We ran the study of a defect (r²SCAN+rVV10, against HSE06's band edges, with one trapped carrier's self-interaction removed) on a phosphorus atom occupying a sulfur lattice site (PS) in rhombohedral potassium lutetium sulfide (space group R-3m, #166) and found that its mid-gap defect formation energy in the most favourable chemical-potential limit is 1.20 eV, its emission peak energy is 1.40 eV and its classical barrier for nonradiative carrier capture is 0.97 eV.

When tetragonal LaPa3As (space group I4/mmm, #139) is calculated with r2SCAN meta-GGA, the formation enthalpy is -0.53 eV per atom.

When configuration 762746 of the defect formed by inserting 2 oxygen atom(s) into silicon is calculated with PBEsol, the E_rel (start = 0) is -0.39 eV.

We ran r²SCAN+rVV10 on tetragonal BaCuN (space group I4/mmm, #139) and found that its formation enthalpy is -0.51 eV per atom.